Calculated properties

a free-standing (001) slab of monoclinic (P21/c) ZrO2 with 6 cation layers (2×1 cell, bare, 1 Sr_Zr + 1 V_O per 54 Å² cell, dopants in the second cation layer) was studied in one-shot HSE06 on r²SCAN+rVV10 orbitals and geometries (remark: not checked against measurements), where its solution energy with chemical potentials set by B1 SrO and m-ZrO2 equals 0.181 eV per Sr.